DFT results

Calculations on the reaction Ga(NMe2)* + F* + HNMe2(g) → Ga(NMe2)2* + HF(g) at a top Ga atom (originally bonded to 3 N and 3 F) on GaN(0001), with three F for every four top Ga atoms (1.40 nm² cell) with rev-vdW-DF2//r2SCAN+rVV10 (remark: not checked against measurements; a state may be metastable; the polar slab has an unscreened field) yield a ΔE_uptake of the ligand of 0.36 eV. With HSE06, we obtain for Ga_Hf defect near the interface between amorphous HfO2 and the amorphous In3GaZn2O8 beneath it (6-coordinated site (all O) in amorphous HfO2, 5.8 Å away from interface 2) (remark: one site in one model; a metastable level; involves a charge at which the stack's own anions bond to each other; this method missed its lab check) a +1/0 trap level above the valence band edge of amorphous In3GaZn2O8 of 1.71 eV, a (+1/0) charge transition level below the CBM of amorphous In3GaZn2O8 of 0.55 eV, a +1/0 trap level above the valence band edge of amorphous HfO2 of 1.62 eV and a (+1/0) charge transition level below the CBM of amorphous HfO2 of 3.94 eV. Calculations on the gas-phase protolysis TaH3Cp2 + HCOOH → TaH2(HCOO)Cp2 + H2 with transition-state theory with Eckart tunneling on ωB97M-V//ωB97X-D3(BJ) (remark: this method missed its lab check on rates) yield a log10 of the fraction of collisions leading to reaction at 100 °C (high-pressure limit) of -18.5, a log10 of the fraction of collisions leading to reaction at 200 °C (high-pressure limit) of -15.7, a log10 of the fraction of collisions leading to reaction at 300 °C (high-pressure limit) of -13.8 and a log10 of the fraction of collisions leading to reaction at 400 °C (high-pressure limit) of -12.5. Calculations on an O atom (bonded to 1 In and 2 Zn; 3.24 Å from the defect) at interstitial H (charge -1; as H on metal; nearest metals Ga at 1.8 Å, In at 1.9 Å, Ga at 3.1 Å, Ga at 3.3 Å and Ga at 3.3 Å) in a-In–Ga–Zn–O with cation ratio In:Ga:Zn = 1:3:2 with LAK on r2SCAN geometries (remark: such values missed their lab check; a learned potential made the glass; usually not the lowest form at this charge; includes a lasting rearrangement of the glass) yield a ¹⁷O QCC (C_Q) of 5.09 MHz. With r²SCAN, we obtain for Zn2SnO4 (P4122) with W replacing 6.25% of the Zn atoms, i.e. 1.5×10²¹ W atoms per cm³ (neutral dopant in a periodic supercell, site coordinated by 6 O, undoped r2SCAN lattice parameters, site symmetry 2, without SOC) (remark: not checked against measurements) a Fermi level position above the CBM of 1.386 eV. Calculations on a Mg–Ti defect pair (Mg_Si–Ti_Si) in β-silicon nitride (most stable configuration of each charge state) with HSE06 (remark: not checked against measurements) yield a ΔEf (q = 0) at a hydrostatic volume change ΔV/V0 = -1.5% of 316 meV, a ΔEf (q = 0) at a hydrostatic volume change ΔV/V0 = +1.5% of -323 meV, an E_form(ε_biax = -2%) − E_form(ε_biax = 0), (001) plane, q = 0 of 885 meV, an E_form(ε_biax = +2%) − E_form(ε_biax = 0), (001) plane, q = 0 of -1070 meV, a strain-induced shift in formation energy for the lowest-energy defect orientation, uniaxial stress along [100], -1% strain, q = 0 of 77 meV and a strain-induced shift in formation energy for the lowest-energy defect orientation, uniaxial stress along [100], +1% strain, q = 0 of -248 meV. Calculations on the aqueous In–P oxidation reaction between H2O2 and the In(OH)2(H2O)–PH2 molecular cluster model of InP (no additional explicit water molecules, 1 M etchant, stepwise oxidation) with r2SCAN-D4/SMD//B3LYP-D4 (remark: this method missed its lab check; includes the metal's uptake of water; the metal may hold too few waters) yield a Gibbs free energy of association of the separated reactants into the reactant complex at 25 °C of -4.7 kJ/mol, a relative Gibbs energy of transition state 1 with respect to the separated reactants, 2 H transfers, at 25 °C of 87.4 kJ/mol, a G(INT1) − G(separated reactants), intact bond, metal with no new group other than water, 25 °C of 38.7 kJ/mol, a free energy of the second transition state (In–O bond formation and hydrogen transfer) with respect to the isolated reactants at 25 °C of 62.1 kJ/mol, a ΔG of the second intermediate vs. separated reactants (bond intact, new ligand other than H2O on the metal, 25 °C) of 31.7 kJ/mol and a TS3 ΔG relative to infinitely separated reactants, P-O bond formation, In-P bond cleavage, O-O bond cleavage and H transfer, 25 °C of 70.6 kJ/mol. With ωB97X-D3(BJ), we obtain for the gas-phase protolysis MoO2(acac)2 + HI → MoO2(acac)I + Hacac (Hacac: acetylacetone (enol), acac: acetylacetonate) a reaction entropy change ΔS at 298 K and a pressure of 1 bar of 51.9 J/(mol K) and a zero-point energy difference (products minus reactants) of 13.0 kJ/mol. Calculations on a metal with a share of the trapped electrons at an O vacancy (charge 0) in a-In–Ga–Zn–O with cation ratio In:Ga:Zn = 2:3:1 with HSE06 on r2SCAN geometries (remark: such values missed their lab check; a learned potential made the glass; some sites include a lasting rearrangement of the glass) yield an average magnitude of C_Q(⁷¹Ga) over 32 such Ga sites of 19.3 MHz, a min abs(C_Q) of ⁷¹Ga for 32 sites with Ga as that atom of 5.4 MHz, a maximum magnitude of C_Q(⁷¹Ga) over 32 such Ga sites of 41.4 MHz, a 1σ variability of the ⁷¹Ga QCC magnitude (C_Q) among 32 Ga sites of 8.2 MHz, an average absolute ⁷¹Ga C_Q of the 29 Ga sites with 3 O bonds of 19.4 MHz and an average absolute ⁷¹Ga C_Q of the 3 Ga sites with 4 O bonds of 18.2 MHz. Calculations on InGaZnO4 (R3m) with P on 11.1% of the Ga sites (1.4×10²¹ cm⁻³) (crystal with Ga and Zn in separate layers, periodic array of neutral dopants, at the undoped r2SCAN lattice, site symmetry m, no spin-orbit coupling) with HSE06 on r2SCAN geometries (remark: this method missed its lab check; another form is close in energy, and other methods may prefer it) yield a m_opt,∥c (undoped host, RBA, matched electron concentration) of 1.05 m_e and an optical effective mass normal to c of the undoped host at the same electron density in the rigid-band approximation of 0.514 m_e. Calculations on the reaction AlH(Cp)* → Al(Cp)* + H* on Al/Ru-terminated RuAl(110) with harmonic transition-state theory on rev-vdW-DF2 (remark: this method missed its lab check on barriers; an adsorbate's ring lies on the surface, and has nearly left its metal) yield a decadic logarithm of the forward rate coefficient in s⁻¹ at 200 °C of 12.1, a decadic logarithm of the forward rate coefficient in s⁻¹ at 300 °C of 12.3 and a decadic logarithm of the forward rate coefficient in s⁻¹ at 400 °C of 12.5. With r2SCAN+rVV10//rev-vdW-DF2, we obtain for the reaction HCl* → Cl* + H* on Ru/Si-terminated CsCl-type RuSi(110) precovered with 6.2 P per nm² (0.97 nm² cell) (remark: the same calculation in rev-vdW-DF2 missed its lab check on clean surfaces' barriers; the surface itself rearranges) a reverse activation barrier from the separately adsorbed products of 0.76 eV. With ωB97M-V//ωB97X-D3(BJ), we obtain for an intermediate in the gas-phase ligand-exchange reaction WHF5 + AlH3 → WH2F4 + AlH2F (spin singlet, original and newly formed bonds coexisting) (remark: not checked against measurements) a H_rel (298 K, separated reactants as zero) of -171.8 kJ/mol. Calculations on HfO2:N in the monoclinic P21/c phase, N on 3.12% of the anion sublattice, compensating V_O on 1.56% of sites (epitaxially constrained to the polar phase's -2% biaxially strained (111) plane, in its own most stable orientation, Hf32O61N2 cell) with HSE06 on r2SCAN+rVV10 geometries (remark: not checked against measurements; the monoclinic phase is strongly distorted) yield a highest occupied level relative to that of the polar Pca2_1 film, aligned at the anions of 0.19 eV and a CBM relative to the polar Pca21 film's CBM, anion-aligned of 0.16 eV. With rev-vdW-DF2, we obtain for COOH* → CO2* + H* on Si-terminated ZrSi2(021) (c < a < b) (remark: this method missed its lab check) an ETS − EIS, with the adsorbed reactant as initial state of 0.64 eV. Calculations on Sn replacing Ga, plus added F, near the interface of an amorphous Al2O3 layer on amorphous InGaZnO4 (depth in a-InGaZnO4 = 2.5 Å, relative to interface 1) with r²SCAN (remark: one site in one model; includes a wider rearrangement of the stack; not checked against measurements) yield an energy to release F to an interstitial site 6.3 Å into amorphous InGaZnO4, Fermi level at the VBM of amorphous InGaZnO4 of 0.40 eV.